Calculated properties

formula  system  theory  remark  net spin on the atom (in its Voronoi cell) [electrons]
sinoite (Si₂N₂O)  point defect Fe_Si, charge +1, spin 3/2, about C1 symmetry, nucleus: Fe with 1 O at 1.74 Å and 3 N at 1.79 to 1.80 Å, part of the defect and with the most spin  PBEsol on HSE06 geometries  the ground state is unsure  2.233